DFT results

Crystal, System, Method, "d_min(Se–S), q = +2 [Å]", "Δr(Se) from the lattice site, q = +2 [Å]"
hexagonal CdS, point defect Se(S), DD-RSH-CAM, 2.25, 0.93